{"compound": "AlNaSi", "space_group": "#129", "method": "PET-MAD-S 1.6 (machine-learned potential)", "lowest optical phonon at the zone centre (negative if imaginary) [cm⁻¹]": 129.1}
{"compound": "HfN4NbTi2", "space_group": "#10", "method": "AM05", "density of states within about 0.2 eV of the Fermi level [states/eV per atom]": 0.407}
{"compound": "CdHg2Zn2S5", "space_group": "Imm2", "method": "PBEsol", "volume [Å³ per atom]": 22.9}
{"compound": "Ga3In2Sb9Sc3Y", "space_group": "#157", "method": "MACE-MPA-0 (machine-learned potential)", "formation energy [eV per atom]": -0.31}